Formula	Space group	Functional	ρ$_{calc}$ [g/cm³]	E$_{hull}$ (compound itself excluded from the hull) [meV per atom]	Cohesion energy [eV atom⁻¹]
Al$_{2}$SnO$_{5}$	C2/c	r²SCAN+rVV10	5.42	44	5.94